amorphous mixed oxide of indium, gallium and zinc in the atomic proportions 4:2:3, Ga atom (neighbours O at 1.84, 1.87, 1.93 and 2.15 Å; H at 1.73 Å; nearest metal Ga at 3.10 Å; 1.73 Å from the defect) at an O vacancy holding one H (charge +1; as H on metal; the missing O was bonded to 2 In and 1 Ga; nearest metals Ga at 1.7 Å, In at 2.2 Å, In at 2.3 Å, Zn at 2.7 Å and Zn at 3.5 Å) by DFT (r2SCAN) (remark: not checked against measurements; a learned potential made the glass; without the cell's charged background, about 0.2 eV higher per unit of positive charge; with the core hole its sign may differ) → initial-state Ga 1s binding-energy shift (relative to its element's mean in the defect-free film) 0.41 eV, initial-state Ga 1s binding-energy shift (relative to the same atom without the defect) 0.42 eV
gas-phase reaction Co(iPr-amd)2 → Co(iPr-amd)(CH3) + CH3CH(CH3)NC(CH3)NCHCH3, iPr-amd: N,N'-diisopropylacetamidinate by PBE0-D3(BJ) (remark: the same calculation in ωB97M-V missed its lab check on main-group barriers; the saddle lies below the separated products) → activation enthalpy at 298 K (one step) 209.0 kJ/mol, activation entropy at 298 K and 1 bar (one step) -24 J/(mol K)
N out-diffusion at the stepped Mo(321) surface, areal density 1.8 N atoms/nm², from the strongest binding site no more than 2.15 Å below the surface to the strongest one on it by rev-vdW-DF2 → overall barrier (without zero-point energy) 0.85 eV, zero-point correction to the barrier -0.02 eV, rate prefactor (300 °C) 6.9e+12 s⁻¹
α-quartz SiO2 (No. 154), complex of a carbon dopant on a silicon site and a fluorine dopant on an oxygen site, charge +1, C1 symmetry, local vibrational mode: the 3rd highest of 4, mostly of atoms other than the defect's C and F by HSE06 at r2SCAN's lattice (remark: its lab check passed, but had no case like this; may lie within the host's longitudinal optical band) → harmonic wavenumber 1274 cm-1
diamond cubic Si (Fd-3m), interstitial Ti, charge +2, spin 1, about C3v symmetry, nucleus: Si with 4 Si at 2.35 to 2.36 Å, 4.51 Å from the atom with the most spin, mean of 6 alike by DD-PBE0 on HSE06 geometries (remark: the isotropic part lacks core polarization) → isotropic ²⁹Si hyperfine coupling a -5.36 MHz, axial ²⁹Si hyperfine coupling b (A∥ = a + 2b) -0.21 MHz
Ce-doped antipolar orthorhombic Pbca Hf0.25Zr0.75O2 with 3.12% of the cation sites occupied by Ce, 0 GPa, Zr24Hf7CeO64 quasirandom supercell, single configuration by DFT (r2SCAN) → shortest edge of the pseudocubic cell 5.051 Å, middle edge of the pseudocubic cell 5.103 Å, longest edge of the pseudocubic cell 5.269 Å
TaSi2 (P6222), interstitial O by PBEsol + defect scattering theory (remark: not checked against measurements) → residual resistivity in the dilute limit (averaged over directions) 38.1 μΩ cm per at.%
the aqueous equilibrium [Cd(C3H4N2)(H2O)5]²⁺ ⇌ [Cd(C3H4N2)(OH)(H2O)4]⁺ + H⁺, ligand, in any protonation state: imidazole by r2SCAN-D4/SMD//B3LYP-D4 with 12 explicit outer waters (remark: the same calculation in ωB97M-V/SMD missed its lab check; the method's mean absolute error on like measurements is 2.6 log units) → pKa at 25 °C 6.6